According to r2SCAN, the (101) surface of Ti4GeSi (space group P4/mcc) (7.7 Å film) has a nearest-neighbor distance averaged over all atoms of 2.586 angstrom, a slab thickness between the outermost nuclei of 6.338 angstrom and a separation of the closest pair of atoms of 2.501 angstrom.
At the r2SCAN level, a (101)-oriented surface of Ti5MoRu4 (space group P4/mmm) (film thickness 12.0 Å) shows a nearest-neighbor distance averaged over all atoms of 2.562 angstrom, a slab thickness between the outermost nuclei of 11.21 angstrom and a separation of the closest pair of atoms of 2.431 angstrom.
At the r2SCAN+D3(BJ) level, a freestanding sheet of Sb4SSeTe4 (space group Cm) (2 monolayers) shows a nearest-neighbor distance averaged over all atoms of 2.873 angstrom, a thickness d from the bottommost to the topmost atom of 17.39 angstrom and an avg. interlayer spacing of 10.08 angstrom.
At the HSE06 level, a (110)-oriented surface of chalcopyrite ZnGeN2 (film thickness 6.4 Å) shows a nearest-neighbor distance averaged over all atoms of 1.838 angstrom, a slab thickness between the outermost nuclei of 5.238 angstrom and a separation of the closest pair of atoms of 1.739 angstrom.
At the r2SCAN level, the (100) surface of NbW2 (space group Cmmm) (4.8 Å film) shows a nearest-neighbor distance averaged over all atoms of 2.559 angstrom, a slab thickness between the outermost nuclei of 3.245 angstrom and a separation of the closest pair of atoms of 2.484 angstrom.
At the PBEsol level, a (11-20)-oriented surface of NiCu3 (space group R-3m) (film thickness 5.0 Å) shows a nearest-neighbor distance averaged over all atoms of 2.408 angstrom, a slab thickness between the outermost nuclei of 3.628 angstrom and a separation of the closest pair of atoms of 2.353 angstrom.
At the r2SCAN level, a (10-10)-oriented surface of Ti3ZnN (space group P63/mmc) (film thickness 9.8 Å) shows a nearest-neighbor distance averaged over all atoms of 2.195 angstrom, a slab thickness between the outermost nuclei of 8.181 angstrom and a separation of the closest pair of atoms of 2.031 angstrom.
According to r2SCAN, a (110)-oriented surface of ScHfIrCu (space group F-43m) (film thickness 9.1 Å) has a nearest-neighbor distance averaged over all atoms of 2.662 angstrom, a slab thickness between the outermost nuclei of 7.131 angstrom and a separation of the closest pair of atoms of 2.581 angstrom.
At the PBEsol level, a (11-20)-oriented film of Sc2AsSe (~10 Å slab cut parallel to {110} of the cubic parent structure, with Sm occupying the outermost Sc sites) shows a nearest-neighbor distance averaged over all atoms of 2.687 angstrom, a thickness d from the bottommost to the topmost atom of 7.945 angstrom and a nearest-neighbour separation between a substitutional atom and the host film of 2.702 angstrom.
At the r2SCAN level, a (110)-oriented surface of Nb2O3 (space group C2/c) (film thickness 8.8 Å) shows a nearest-neighbor distance averaged over all atoms of 2.012 angstrom, a slab thickness between the outermost nuclei of 8.337 angstrom and a separation of the closest pair of atoms of 1.919 angstrom.
According to PBEsol, a (010)-oriented surface of Au2GeBi2 (space group P-1) (film thickness 12.0 Å) has a nearest-neighbor distance averaged over all atoms of 2.707 angstrom, a slab thickness between the outermost nuclei of 10.45 angstrom and a separation of the closest pair of atoms of 2.516 angstrom.
According to HSE06, a (100)-oriented surface of InAl2Sb3 (space group C2) (film thickness 13.3 Å) has a nearest-neighbor distance averaged over all atoms of 2.687 angstrom, a slab thickness between the outermost nuclei of 11.60 angstrom and a separation of the closest pair of atoms of 2.634 angstrom.